Calculated properties

ordered LaNiGe0.5Si0.5(11-20) (#187), 4.1 Å thick film; HISS (remark: doubtful: it includes the strain energy of another functional's geometry); surface energy 1.35 J/m2
Sr2Ga3 (#63); r2SCAN meta-GGA; volume 27.9 Å³/atom
Ba6Zn3InGe4 (C2); PET-MAD-S 1.6 (machine-learned potential); bulk modulus 34 GPa
YAg8 (#139); GGA-PBEsol; density of states within about 0.2 eV of the Fermi level 0.414 states/eV per atom
Au6AgSn5 (Pm), Zn substituting for Ag, 1 in 4; GGA-PBEsol; substitution energy -0.44 eV
Ti4InSiC2(11-20) (#187), 4.6 Å thick film; r2SCAN+SOC; density of states within about 0.2 eV of the Fermi level 0.544 states/eV per atom
Ag2Sn (#189), neutral Ag vacancy (V_{Ag}) (13-fold site), periodic cell with 27 atoms; HISS; density of states within about 0.4 eV of the Fermi level 0.264 states/eV per atom
cubic indium germanate, Rh atom occupying a Ge lattice site (Rh_{Ge}), 1/8 substitution; r2SCAN meta-GGA (remark: doubtful: the run may have ended in a false, metastable or unconverged electronic or spin state); largest spin moment on one atom 0.558 μB